DFT-HSE06 gives a Sc substitutional on Zr neighboring the O vacancy in monoclinic O2Zr [No. 14] (charge 0, spin 1/2, on the O site with 3 Zr at a mean 2.09 Å, about C1 symmetry, nucleus: O with 3 Zr at 2.11 to 2.30 Å and 1 Sc at 2.22 Å, 4.44 Å from the atom with the most spin) a ¹⁷O principal hyperfine coupling constant (smallest in magnitude) of -3.65 MHz, a ¹⁷O HFC principal value Aii (second largest in magnitude) of -4.10 MHz, a ¹⁷O HFC principal value Aii (greatest in magnitude) of -15.0 MHz and a core-polarization contribution to the ¹⁷O isotropic hyperfine coupling constant of 2.20 MHz.

DFT-HSE06 gives a Hf substitutional on Al neighboring interstitial O in corundum (Al2O3) (charge +2, spin 1/2, about C1 symmetry, nucleus: O with 1 O at 1.35 Å, 1 Al at 1.78 Å and 1 Hf at 2.45 Å, part of the defect and with the most spin) a ¹⁷O principal hyperfine coupling constant (smallest in magnitude) of 48.0 MHz, a ¹⁷O HFC principal value Aii (second largest in magnitude) of 49.8 MHz, a ¹⁷O HFC principal value Aii (greatest in magnitude) of -234 MHz and a core-polarization contribution to the ¹⁷O isotropic hyperfine coupling constant of 80.3 MHz.